First-principles data

According to ωB97M-V//ωB97X-D3(BJ), the gas-phase ion-pair formation e⁻ + Mo(EtCp)(CO)2 → Mo(CO)2⁺ + EtCp⁻ + e⁻ (remark: not checked against measurements; far from the other functionals) has a thermodynamic threshold (T = 0 K) of 9.45 eV.